Computed values

Crystal & System & Functional & Remark & E$_{B}$(Ru 3d5/2) (E$_{F}$ = 0, calibrated to one experimental line) [eV] & Ru 3d5/2 BE shift from the substrate signal [eV] \\
\hline
Ru(0001), with a full layer of H in fcc hollows & surface Ru atom (bonded to H and 9 Ru, and to O of the adsorbate; level with the adsorbate-free surface's top heavy atom) beside intact adsorbed O3, coverage 0.99 per nm² & PBEsol ΔSCF on r2SCAN+rVV10 geometries & at best metastable, as a reacted form is lower; a bond of the surface opens & 280.08 & 0.08 \\